r²SCAN+rVV10 gives the band of the rock of NH2 bonded to Si (3 modes per cell) at the reacting site before the step N-H* + Hf(NMe2)4 → N-Hf(NMe2)3* + HNMe2 on amorphous Si3N4 with 4.3 NH2 and 4.3 NH per nm² (1.2 nm² cell) (remark: not checked against measurements; one small patch, and a learned potential made the glass) an absolute IR intensity A per cell (E-field perpendicular to the surface) of 8.7 km/mol.